1. Sn5BiSe6(010) slab (C2/m, no. 12), d_slab = 18.6 Å: DFT-PBEsol surface energy 0.36 J/m2
2. W5Ir4Ni (P4/mmm), (110) surface, 7.7 Å film: SOGGA (remark: doubtful: it includes the strain energy of another functional's geometry) surface energy 3.86 J/m2
3. SrAg2Al2(100) slab (I4/mmm, no. 139), d_slab = 6.5 Å: DFT-HSE06 (remark: doubtful: it includes the strain energy of another functional's geometry) surface energy 0.84 J/m2
4. Ca2BiSb(11-20) slab (R3m, no. 160), d_slab = 7.3 Å: PET-OMat-S (machine-learned potential) surface energy 0.59 J/m2
5. Cu2InSn (Pmmn), (001) surface, 14.3 Å film: DFT (LDA) (remark: doubtful: it includes the strain energy of another functional's geometry) surface energy 1.00 J/m2
6. Ba2PtPdGa6(11-20) slab (R-3m, no. 166), d_slab = 13.1 Å: DFT-PBEsol (remark: doubtful: the cells may differ in a second way, such as a distortion that only some of them made, so their differences needn't come from the stated change) surface energy 0.85 J/m2
7. AlNbC2(11-20) slab (R-3m, no. 166), d_slab = 9.3 Å: DFT-PBEsol surface energy 2.92 J/m2
8. cadmium cyanamide (CdCN2) (R-3m, no. 166), (10-10) surface plane, d_slab = 5.1 Å: HISS (remark: doubtful: it includes the strain energy of another functional's geometry) surface energy 1.02 J/m2